formula, space group, theory, remark, formation energy referenced to the Amm2 phases of GaAl3As3Sb and GaAl3P3Sb [meV atom⁻¹]
monoclinic Al3GaAs2PSb, Pm, LDA+SOC, doubtful: it includes the strain energy of another functional's geometry, 0.870